{"compound": "Au3Pt4", "space_group": "R3", "method": "r²SCAN", "density [g/cm³]": 20.03, "mean distance to the nearest neighbour [Å]": 2.768, "lattice constant a [Å]": 7.519, "lattice constant c [Å]": 6.965, "mean distance from the Au site to its 12 nearest neighbours [Å]": 2.852}
{"compound": "Mn3CrTa2", "space_group": "R-3m", "system": "parallel (FM) spin order", "method": "GGA-PBEsol", "density of states within about 0.2 eV of the Fermi level [states/eV per atom]": 1.270, "spin polarisation near the Fermi level [%]": 11.82, "largest spin moment on one atom [μB]": 0.892}
{"compound": "CoUSb", "space_group": "F-43m", "method": "GGA-PBEsol", "net moment [μB/atom]": 0.66}
{"compound": "SnIn4Sb2Se", "space_group": "I-42m", "method": "HSE12s", "theoretical band gap [eV]": 0.16}